Calculated properties

optB88-vdW on rev-vdW-DF2 geometries predicts that an ordered monolayer of the thiol C18H38S (R-SH → RS* + H*, R = octadecyl, H* on a surface anion) on bare α-Al2O3(0001) (5.11 molecules per nm², 1 per cell) (remark: not checked against measurements) has a monolayer formation energy per molecule from the uncoated substrate and the vapor (negative values favorable) of -3.48 eV.
BEEF-vdW on rev-vdW-DF2 geometries gives an ordered monolayer of the sulfonic acid C4H10O3S (R-SO3H → RSO3* + H*, R = butyl, H* on a surface anion) on bare rutile TiO2(110) (2.61 molecules per nm², 1 per cell) (remark: not checked against measurements; sensitive to the slab's thickness) a monolayer formation energy per molecule from the uncoated substrate and the vapor (negative values favorable) of -1.78 eV.
rev-vdW-DF2 predicts that an ordered monolayer of the carboxylic acid C9H18O2 (R-COOH → RCOO* + H*, R = octyl, H* on a surface anion) on adsorbate-free monoclinic ZrO2(001) surface (2.48 molecules per nm², 2 per cell) (remark: not checked against measurements; the surface may rebuild to a lower form; includes a rearrangement of the surface) has a monolayer formation energy per molecule from the uncoated substrate and the vapor (negative values favorable) of -2.93 eV and an area-normalised energy of reaction between the uncoated substrate and the vapour (negative when exothermic) of -7.3 eV/nm².
optB88-vdW on rev-vdW-DF2 geometries gives an ordered monolayer of the thiol C18H38S (R-SH → RS* + H*, R = octadecyl, H* on a surface anion) on bare rutile GeO2(110) (3.74 molecules per nm², 2 per cell) (remark: not checked against measurements; sensitive to the slab's thickness) a monolayer formation energy per molecule from the uncoated substrate and the vapor (negative values favorable) of -3.35 eV.
r2SCAN+rVV10 on rev-vdW-DF2 geometries gives an ordered monolayer of the amine C6H7N (R-NH2 → RNH2*, R = phenyl) on bare Re(0001) (3.81 molecules per nm², 2 per cell) (remark: not checked against measurements; not every molecule is bonded to the surface; a ring has leant over, and binds through its carbons) a monolayer formation energy per molecule from the uncoated substrate and the vapor (negative values favorable) of -1.60 eV.
BEEF-vdW on rev-vdW-DF2 geometries gives an ordered monolayer of the carboxylic acid C13H26O2 (R-COOH → RCOO* + ½ H2, R = dodecyl) on adsorbate-free Ru(10-10) surface (3.49 molecules per nm², 2 per cell) (remark: not checked against measurements) a monolayer formation energy per molecule from the uncoated substrate and the vapor (negative values favorable) of -2.30 eV and a work function of the unfunctionalized surface of 4.95 eV.
r2SCAN+rVV10 on rev-vdW-DF2 geometries predicts that an ordered monolayer of the phosphonic acid C6H2F5O3P (R-PO(OH)2 → RPO3H* + ½ H2, R = pentafluorophenyl) on adsorbate-free TiN(100) (3.74 molecules per nm², 2 per cell) (remark: not checked against measurements) has a monolayer formation energy per molecule from the uncoated substrate and the vapor (negative values favorable) of -3.89 eV and a work function of the unfunctionalized surface of 2.80 eV.
optB88-vdW on rev-vdW-DF2 geometries gives an ordered monolayer of the sulfonic acid C12H26O3S (R-SO3H → RSO3* + H*, R = dodecyl, H* on a surface anion) on bare tetragonal SrTiO3(001), SrO-ended (4.95 molecules per nm², 3 per cell) (remark: not checked against measurements) a monolayer formation energy per molecule from the uncoated substrate and the vapor (negative values favorable) of -4.00 eV.
BEEF-vdW on rev-vdW-DF2 geometries gives an ordered monolayer of the carboxylic acid C9H18O2 (R-COOH → RCOO* + ½ H2, R = octyl) on bare Ni(111) (4.81 molecules per nm², 1 per cell) (remark: not checked against measurements) a monolayer formation energy per molecule from the uncoated substrate and the vapor (negative values favorable) of -1.16 eV and a work function of the unfunctionalized surface of 5.27 eV.
BEEF-vdW on rev-vdW-DF2 geometries predicts that an ordered monolayer of the alcohol C4H10O (R-OH → RO* + H*, R = butyl, H* on a surface anion) on adsorbate-free GaN(10-10) (4.06 molecules per nm², 2 per cell) (remark: not checked against measurements) has a monolayer formation energy per molecule from the uncoated substrate and the vapor (negative values favorable) of -2.41 eV.
BEEF-vdW on rev-vdW-DF2 geometries predicts that an ordered monolayer of the sulfonic acid C8H18O3S (R-SO3H → RSO3* + ½ H2, R = octyl) on adsorbate-free Au(111) surface (3.43 molecules per nm², 1 per cell) (remark: not checked against measurements; without the herringbone reconstruction) has a monolayer formation energy per molecule from the uncoated substrate and the vapor (negative values favorable) of -0.28 eV and a work function of the unfunctionalized surface of 5.35 eV.
r2SCAN+rVV10 on rev-vdW-DF2 geometries gives an ordered monolayer of the amine C18H39N (R-NH2 → RNH2*, R = octadecyl) on adsorbate-free RuO2(110) (2.55 molecules per nm², 1 per cell) (remark: not checked against measurements; r2SCAN+rVV10's magnetism here may be an artefact; without spin, though the layer may be magnetic) a monolayer formation energy per molecule from the uncoated substrate and the vapor (negative values favorable) of -3.71 eV.
BEEF-vdW on rev-vdW-DF2 geometries gives an ordered monolayer of the thiol C10H5F17S (R-SH → RS* + ½ H2, R = 1H,1H,2H,2H-perfluorodecyl) on Ta-terminated (0001) face of θ-TaN (3.84 molecules per nm², 2 per cell) (remark: not checked against measurements; the uncoated surface has a lower, rebuilt form) a monolayer formation energy per molecule from the uncoated substrate and the vapor (negative values favorable) of -3.41 eV.
BEEF-vdW on rev-vdW-DF2 geometries predicts that an ordered monolayer of the alkyne C12H5F17 (C-H* + R-C≡CH → C-CH=CHR*, R = 1H,1H,2H,2H-perfluorodecyl) on diamond(111), with one H on each top C atom (3.04 molecules per nm², 1 per cell) (remark: not checked against measurements) has a monolayer formation energy per molecule from the uncoated substrate and the vapor (negative values favorable) of -1.74 eV.
r2SCAN+rVV10 on rev-vdW-DF2 geometries gives an ordered monolayer of the carboxylic acid C12H24O2 (R-COOH → RCOO* + ½ H2, R = undecyl) on adsorbate-free Pt(111) surface (4.28 molecules per nm², 2 per cell) (remark: not checked against measurements) a monolayer formation energy per molecule from the uncoated substrate and the vapor (negative values favorable) of -1.24 eV and a work function of the unfunctionalized surface of 5.84 eV.
r2SCAN+rVV10 on rev-vdW-DF2 geometries gives an ordered monolayer of the carboxylic acid C7HF5O2 (R-COOH → RCOO* + ½ H2, R = pentafluorophenyl) on adsorbate-free RuAl(110) (3.99 molecules per nm², 2 per cell) (remark: not checked against measurements; r2SCAN+rVV10's magnetism here may be an artefact) a monolayer formation energy per molecule from the uncoated substrate and the vapor (negative values favorable) of -1.95 eV and a work function of the unfunctionalized surface of 4.82 eV.
r2SCAN+rVV10 on rev-vdW-DF2 geometries gives an ordered monolayer of the sulfonic acid C4H10O3S (R-SO3H → RSO3* + H*, R = butyl, H* on a surface anion) on clean hexagonal La2O3(0001) (4.99 molecules per nm², 2 per cell) (remark: not checked against measurements; includes a rearrangement of the surface) a monolayer formation energy per molecule from the uncoated substrate and the vapor (negative values favorable) of -2.62 eV.
optB88-vdW on rev-vdW-DF2 geometries gives an ordered monolayer of the carboxylic acid C19H38O2 (R-COOH → RCOO* + H*, R = octadecyl, H* on a surface anion) on bare wurtzite ZnO(10-10) (2.98 molecules per nm², 1 per cell) (remark: not checked against measurements) a monolayer formation energy per molecule from the uncoated substrate and the vapor (negative values favorable) of -4.41 eV.
optB88-vdW on rev-vdW-DF2 geometries predicts that an ordered monolayer of the thiol C11H24OS (R-SH → RS* + ½ H2, R = 11-hydroxyundecyl) on adsorbate-free Rh(111) surface (4.6 molecules per nm², 2 per cell) (remark: not checked against measurements) has a monolayer formation energy per molecule from the uncoated substrate and the vapor (negative values favorable) of -3.20 eV.
optB88-vdW on rev-vdW-DF2 geometries gives an ordered monolayer of the phosphonic acid C7H9O3P (R-PO(OH)2 → RPO3H* + H*, R = benzyl, H* on a surface anion) on bare rutile SnO2(110) (2.33 molecules per nm², 1 per cell) (remark: not checked against measurements; sensitive to the slab's thickness; protons moved, so the layer isn't quite the equation's product) a monolayer formation energy per molecule from the uncoated substrate and the vapor (negative values favorable) of -4.24 eV.
rev-vdW-DF2 gives an ordered monolayer of the amine C6H7N (R-NH2 → RNH2*, R = phenyl) on bare W(110) (3.54 molecules per nm², 1 per cell) (remark: not checked against measurements; a ring has leant over, and binds through its carbons) a monolayer formation energy per molecule from the uncoated substrate and the vapor (negative values favorable) of -1.67 eV and an area-normalised energy of reaction between the uncoated substrate and the vapour (negative when exothermic) of -5.9 eV/nm².
rev-vdW-DF2 gives an ordered monolayer of the carboxylic acid C9H18O2 (R-COOH → RCOO* + ½ H2, R = octyl) on bare WC(0001), ending in W (4.55 molecules per nm², 1 per cell) (remark: not checked against measurements; a carboxylate has bent over, and binds through its carbon too) a monolayer formation energy per molecule from the uncoated substrate and the vapor (negative values favorable) of -2.63 eV and an area-normalised energy of reaction between the uncoated substrate and the vapour (negative when exothermic) of -12.0 eV/nm².
r2SCAN+rVV10 on rev-vdW-DF2 geometries gives an ordered monolayer of the thiol C12H26S (R-SH → RS* + ½ H2, R = dodecyl) on adsorbate-free Pd(111) surface (3.81 molecules per nm², 1 per cell) (remark: not checked against measurements; r2SCAN+rVV10's magnetism here may be an artefact) a monolayer formation energy per molecule from the uncoated substrate and the vapor (negative values favorable) of -2.82 eV and a work function of the unfunctionalized surface of 5.35 eV.
r2SCAN+rVV10 on rev-vdW-DF2 geometries predicts that an ordered monolayer of the aminosilane C15H33NSi (O-H* + R-SiMe2(NMe2) → O-SiMe2R* + HNMe2, R = undec-10-enyl) on 4H-SiC(0001) with one OH on every top-layer Si atom (3.05 molecules per nm², 1 per cell) (remark: not checked against measurements; on the hexagonally stacked one of this polytype's two terraces; the reference surface relaxed to a lower form) has a monolayer formation energy per molecule from the uncoated substrate and the vapor (negative values favorable) of -0.92 eV.